Q: What does r²SCAN+rVV10 give for cubic Mo (110) on a monoclinic SrBiO$_{3}$ (10-1) substrate (remark: this method failed a lab check: work of separation)?
A: The work of separation is 3.53 J/m².

Q: What does r²SCAN+rVV10 give for rhombohedral SnSb$_{2}$Te$_{4}$ (0001) on a rhombohedral La$_{2}$GeI$_{2}$ (0001) substrate?
A: The work of separation is 0.24 J/m², the shortest distance across is 4.14 Å and the interface dipole is 0.15 eV.

Task: estimate the r²SCAN+rVV10 result for the Sr (001)–TiAl-terminated Ti$_{3}$AlC (111) interface.
Answer: work of separation 1.86 J/m², work of adhesion (at most twice the metal's surface energy) 0.84 J/m², contact angle 0 degrees and spacing 2.89 Å

Task: estimate the r²SCAN+rVV10 result for tetragonal RuO$_{2}$ (100) on a cubic HfIr$_{3}$ (110) substrate.
Answer: work of separation 3.08 J/m², shortest distance across 2.01 Å and contact potential 1.66 eV

Q: What does r²SCAN+rVV10 give for Fm-3m ZrN(100) on Pnma AlO2H(100) (remark: this method failed a lab check: work of separation)?
A: The work of separation is 0.63 J/m².

Task: estimate the r²SCAN+rVV10 result for the Tl (0001)–W$_{2}$C (101) interface.
Answer: work of separation 1.83 J/m², work of adhesion (at most twice the metal's surface energy) 0.94 J/m², contact angle 0 degrees and spacing 2.24 Å

Q: What does r²SCAN+rVV10 give for orthorhombic LaRh (010) on a cubic KNiF$_{3}$ (100) substrate (remark: this method failed a lab check: work of separation)?
A: The work of separation is 2.45 J/m².

Task: estimate the r²SCAN+rVV10 result for cubic SiGe (110) on a cubic AlAs (110) substrate.
Answer: work of separation 2.30 J/m², shortest distance across 2.40 Å and interface dipole 0.42 eV

Q: What does r²SCAN+rVV10 give for P42/nmc HfO2(101) on I41/amd NbBO4(100)?
A: The work of separation is 1.74 J/m², the shortest distance across is 1.85 Å and the interface dipole is -0.95 eV.

Q: What does r²SCAN+rVV10 give for the Sb (0001)–ZnF$_{2}$ (110) interface (remark: this method failed a lab check: a work of adhesion's change between two substrates)?
A: The work of separation is 0.30 J/m², the work of adhesion (at most twice the metal's surface energy) is 0.30 J/m² and the contact angle is 90 degrees.

Q: What does r²SCAN+rVV10 give for tetragonal NiF$_{2}$ (100) on a tetragonal HfSiO$_{4}$ (110) substrate?
A: The work of separation is 2.00 J/m², the shortest distance across is 2.01 Å and the interface dipole is -0.23 eV.

Q: What does r²SCAN+rVV10 give for Fm-3m Ni(111) on P-3m1 Sb2Te(0001)?
A: The work of separation is 1.80 J/m², the shortest distance across is 2.55 Å and the contact potential is 0.56 eV.